Q: What does DFT (r2SCAN) give for tetragonal InPt4Ba2As3 [P-4m2, no. 115]?
A: The ε2^inter(0.5 eV) is 60, the ε2^inter(0.75 eV) is 46, the ε2^inter(1 eV) is 25, the ε2^inter(1.25 eV) is 19, the ε2^inter(1.5 eV) is 16 and the ε2^inter(2 eV) is 13.

Task: estimate the hybrid DFT (HSE06) result for ZrV2Se4 [Cm].
Answer: calculated band gap Eg 0.97 eV

Task: estimate the DFT (r2SCAN) result for tetragonal Fe2MnV [P4/mmm, no. 123].
Answer: site-projected magnetic moment of V -1.72 Bohr magnetons, site-projected magnetic moment of Mn 2.84 Bohr magnetons and site-projected magnetic moment of Fe 2.33 Bohr magnetons

Task: estimate the r2SCAN+rVV10 result for tetragonal MnMg4Te4Se [I-4, no. 82].
Answer: size of the Mn NMR quadrupolar coupling CQ 0.682 MHz, highest ν_NQR(Mn) 0.205 MHz, Vzz at the Te nucleus 2.17 ×10²¹ V/m², (Vxx − Vyy)/Vzz at the Te site 0.93, Vzz at the Se nucleus -0.55 ×10²¹ V/m² and (Vxx − Vyy)/Vzz at the Se site 0.00